{"formula": "Cs2RbPb3I9", "sg": "No. 164", "xc": "revPBE", "remark": "doubtful: it includes the strain energy of another functional's geometry", "formation energy from the elements [eV atom⁻¹]": -1.06}
{"formula": "InGa2As3", "sg": "Imm2", "xc": "r2SCAN", "calculated band gap Eg [eV]": 0.73}